First-principles data

HfSnS$_2$Se$_2$ (P2/m, No. 10) by PBE+D3(BJ) (remark: without LO-TO splitting) => maximum zone-center phonon frequency (no LO-TO splitting) 303 cm^-1
β-Sn$_3$N$_4$ (P6$_3$/m, No. 176) by PET-OMat-S (machine-learned potential) (remark: without LO-TO splitting) => maximum zone-center phonon frequency (no LO-TO splitting) 734 cm^-1
CdMnTe$_2$ (P$\bar{3}$m1, No. 164) by PBEsol (remark: without LO-TO splitting) => maximum zone-center phonon frequency (no LO-TO splitting) 152 cm^-1
Au$_2$CdHfSn$_2$ (R3m, No. 160) by PET-OMAD-S (machine-learned potential) (remark: without LO-TO splitting) => maximum zone-center phonon frequency (no LO-TO splitting) 154 cm^-1
BiSbBr$_6$ (R3, No. 146) by optB88-vdW (remark: without LO-TO splitting) => maximum zone-center phonon frequency (no LO-TO splitting) 173 cm^-1
MnFeNi$_2$ (P4mm, No. 99) by MEAM (force field) (remark: without LO-TO splitting) => maximum zone-center phonon frequency (no LO-TO splitting) 280 cm^-1
Mg10CdPb (P-62m) by PBEsol (remark: without LO-TO splitting) => maximum zone-center phonon frequency (no LO-TO splitting) 250 cm^-1
TaWMo$_3$ (Cm, No. 8) by PBEsol (remark: without LO-TO splitting) => maximum zone-center phonon frequency (no LO-TO splitting) 249 cm^-1
Fe$_2$SeTe (P$\bar{6}$m2, No. 187) by PET-OMat-S (machine-learned potential) (remark: without LO-TO splitting) => maximum zone-center phonon frequency (no LO-TO splitting) 167 cm^-1
Na3Pb2 (C2/m) by PET-OMat-S (machine-learned potential) (remark: without LO-TO splitting) => maximum zone-center phonon frequency (no LO-TO splitting) 148 cm^-1
BaPd$_2$SbBi (Pmm2, No. 25) by SevenNet-0 (machine-learned potential) (remark: without LO-TO splitting) => maximum zone-center phonon frequency (no LO-TO splitting) 155 cm^-1
PtNi6 (C2/m) by MEAM (force field) (remark: without LO-TO splitting) => maximum zone-center phonon frequency (no LO-TO splitting) 270 cm^-1
PbSnSTe (R3m, No. 160) by LDA (remark: without LO-TO splitting) => maximum zone-center phonon frequency (no LO-TO splitting) 166 cm^-1
Mo$_3$Al (Immm, No. 71) by PET-MAD-S 1.6 (machine-learned potential) (remark: without LO-TO splitting) => maximum zone-center phonon frequency (no LO-TO splitting) 360 cm^-1
Ru$_2$CoNi$_3$Al$_6$ (Cmmm, No. 65) by SevenNet-l3i5 (machine-learned potential) (remark: without LO-TO splitting) => maximum zone-center phonon frequency (no LO-TO splitting) 350 cm^-1
Ga3PAsSb (Imm2) by PBE (remark: without LO-TO splitting) => maximum zone-center phonon frequency (no LO-TO splitting) 319 cm^-1